Computed values

HSE run on interstitial H near the interface of HfO2 on GaAs(110), 6.2 Å into the GaAs from interface 2, the lower (110) face of GaAs against HfO2, bonded to 1 As + 1 Ga at charge +1, bonded to 1 Ga at charge -1 (remark: one site in one model; one charge is only metastable; its depth differs with its charge; this method missed its lab check; includes rebonding) finished: vertical level above valence band of GaAs (charge +1 to 0) = 1.60 eV, relaxation energy after the vertical transition (charge +1 to 0) = 0.33 eV, vertical level above valence band of GaAs (charge 0 to +1) = 0.80 eV, relaxation energy after the vertical transition (charge 0 to +1) = 0.46 eV, mass-weighted displacement ΔQ between the charge states (+1/0) = 9.3 amu^½ Å